At the DFT-LDA level, monoclinic Pb2ZnO2BrCl [Cm, no. 8] shows a bulk modulus of 45 GPa. According to HSE, rhombohedral LaTaAs2 [R-3m, no. 166] (keeping the LaHfAs2 lattice) has a density of states within about 0.2 eV of the Fermi level of 0.340 states/eV per atom and a mean Fermi velocity of 4.593 10⁵ m/s. At the HSE level, In3GaP3As [Pm] (-0.75% biaxial strain in the (001) plane) shows a lowest optical phonon at the zone centre (negative if imaginary) of 59.10 cm⁻¹. According to DFT-LDA, orthorhombic LuTaN2O [Fmm2, no. 42] has a mean electron effective mass of 0.46 electron masses. At the HSE level, tetragonal TiNbRu [I4mm, no. 107] shows a volume of 16 Å³ per atom. At the SCAN+rVV10 level, cubic Nb2CrMn [Fm-3m, no. 225] (uniaxial strain ∥ [001]: +2%) shows a density of states within about 0.2 eV of the Fermi level of 0.826 states/eV per atom, a mean Fermi velocity of 4.102 10⁵ m/s, an energy relative to the unstrained cell of 5.876 meV/atom and a uniaxial stress, positive in tension of 6.777 GPa. At the DFT-LDA level, tetragonal NiAu2In [P4/mmm, no. 123] (remark: doubtful: it includes the strain energy of another functional's geometry) shows a formation energy of -0.1 eV per atom. According to DFT-LDA, orthorhombic BaSrMg2SeS3 [Pmm2, no. 25] has a mean electron effective mass of 0.45 electron masses. At the r²SCAN level, tetragonal CaZn3Au4 [P4/mmm, no. 123] shows a formation energy of -0.3 eV per atom. At the DFT-LDA level, tetragonal ScGaN2 [P4/nmm, no. 129] (keeping the ScInN2 lattice) shows a calculated smallest direct gap of 0.510 eV. At the GGA-PBEsol level, tetragonal Y2CuZnAs2O2 [P-4m2, no. 115] shows a bulk modulus of 85 GPa. At the DFT-LDA level, YSi [P21/m] shows a volume of 21 Å³ per atom.